| crystal | space group | case | method | mean αL (300–1200 K) from uMLIP molecular dynamics [×10⁻⁶ K⁻¹] |
|---|---|---|---|---|
| Zr6Ni7Sn6 | C222 | temperature: 1200 | PET-OMat, by classical dynamics | 11.8 |